formula	case	method	remark	result
non-crystalline Ga-Zn oxide of metal composition Ga:Zn = 1:2	Ga atom (neighbours O at 1.78, 1.86 and 1.87 Å; nearest metal Ga at 2.88 Å; 1.71 Å from the defect) with the most spin in its sphere at an O vacancy (charge +1; the missing O was bonded to 2 Ga and 1 Zn; nearest metals Ga at 1.7 Å, Ga at 1.7 Å, Zn at 2.2 Å, Zn at 2.7 Å and Zn at 3.6 Å)	DFT (r2SCAN)	not checked against measurements; a learned potential made the glass; this method's Ga and In couplings were 30 to 70% too small in two measured radicals; the isotropic part lacks core polarization; this form is never the stable one in HSE06	isotropic ⁶⁹Ga hyperfine interaction A_iso 816 MHz; ⁶⁹Ga principal hyperfine coupling (smallest in magnitude) 758 MHz; intermediate-magnitude ⁶⁹Ga A-tensor principal component 763 MHz; ⁶⁹Ga hyperfine tensor eigenvalue of greatest magnitude 926 MHz
extra Cu in BPSG doped at 3 B and 2 P per 14 Si	charge q = +1, EF − E_VBM = Eg/2, mean of the per-cell minimum-energy sites	DD-PBE0 on r2SCAN geometries	not checked against measurements; the glass is a bond-switching model	solution energy referenced to the isolated Cu atom -2.96 eV
the reaction Rh(acac)3(g) + 24 H2O(g) → Rh(s) + 15 CO2(g) + 69/2 H2(g)	acac: acetylacetonate	ωB97M(2) with measured sublimation enthalpies	the same calculation in ωB97M-V missed its lab check	298 K reaction enthalpy 10.24 eV
polar o-ZrO₂ with 12.5% of the cations replaced by Sm and 3.12% of the O sites left vacant as compensation	zero external stress, one Zr₂₈Sm₄O₆₂ SQS supercell, one domain, index 1 for the long axis and 3 for the polar axis, pointing along P relative to fluorite	DFT (r2SCAN)	not checked against measurements; a more distorted form of the stress-free polar phase is lower	elastic modulus C44 68 GPa; elastic modulus C55 61 GPa; elastic modulus C66 92 GPa
intermediate (INT) along the aqueous-phase pathway for Ge–O bond breaking by the OH⁻ anion in the Ge(OH)₂F-OGe(OH)₃ cluster model of GeO₂	3 further explicit waters, etchant at 1 mol/L, associative path; at this point: adduct	ωB97M-V/SMD//B3LYP-D4	-	WBI(Ge–O_leaving) 0.56; IAO-derived charge of the germanium center 1.76 e; charge of the departing O atom in the intrinsic atomic orbital basis -0.95 e
midway position of the rigid shift by 1/6[112̄] across (111) in a random face-centred cubic Ag₀.₉₁₇Zn₀.₀₈₃ alloy	segregation not included	DFT (r2SCAN)	not checked against measurements	GSFE 94.3 mJ/m²
m-HfO₂	substitutional H on the O site, 3-fold O site, q = +1, 1e20 cm⁻³ defects, no phonon-carrier scattering, a < b < c setting	r2SCAN + T-matrix and Boltzmann transport	this method missed its lab check on dopants that give free carriers; the defect's scattering is probably a little low; the host's anharmonic force constants fit less well than usual	κph (∥ a, 300 K) 12.2 W/m·K; lattice contribution to the thermal conductivity along [010] at 300 K 13.4 W/m·K; lattice thermal conductivity perpendicular to the ab plane at 300 K 10.4 W/m·K
bare Si(100) in the p(2×2) buckled-dimer reconstruction	surface Si atom (bonded to 3 Si, and to C of the adsorbate; 0.4 Å below the adsorbate-free surface's top heavy atom) beside intact adsorbed Pt(MeCp)Me3, adsorbate coverage of 0.85 per nm²	r2SCAN ΔSCF on r2SCAN+rVV10 geometries	its lab check passed, but had no case like this; partly dissociated, with a bond stretched by over 18%; at best metastable, as a reacted form is lower	Si 2p3/2 core-electron binding energy (CEBE) from the adsorbate-free substrate's vacuum level on a scale anchored to one measured line 104.33 eV; silicon 2p3/2 core-electron binding energy shift (ΔCEBE) from the same level in the substrate 0.09 eV; ΔBE_initial(Si 2p3/2) vs. substrate peak -0.01 eV; final-state contribution to the Si 2p3/2 core-level shift relative to the substrate peak 0.10 eV